Simulation summary

tetragonal Co8Mo in I4/mmm by BEEF-vdW (remark: doubtful: it includes the strain energy of another functional's geometry) -> ΔEf 0.10 eV per atom
TaIr2 in I41/amd by r2SCAN -> ΔEf -0.72 eV per atom
monoclinic Nb2S5SeW in Cm, atomically thin sheet, 1 ML by vdW-DF (remark: doubtful: it includes the strain energy of another functional's geometry) -> ΔEf -0.98 eV per atom
TiCoSi in P21/m by PBEsol -> ΔEf -0.87 eV per atom
V4Ru3Co in P4/mmm by r2SCAN -> ΔEf -0.28 eV per atom
L21-AlNi2Ti by PBEsol -> ΔEf -0.64 eV per atom
rhombohedral Pt3S4SeTe in R3 by r²SCAN+D3(BJ) -> ΔEf -0.47 eV per atom
trigonal F6GaLiTl2 in P-3m1 by PBEsol -> ΔEf -2.35 eV per atom
tetragonal BiGa2Ir4Nb4Sb in I-4 by PBEsol -> ΔEf -0.44 eV per atom
tetragonal ordered Cd0.25Hg0.75Se in I-42m by HSE06 -> ΔEf -0.42 eV per atom
orthorhombic AlCu4Ti in Cmmm by OFR2 (remark: doubtful: it includes the strain energy of another functional's geometry) -> ΔEf -0.21 eV per atom
cubic MgRh4Sr in F-43m by r2SCAN -> ΔEf -0.21 eV per atom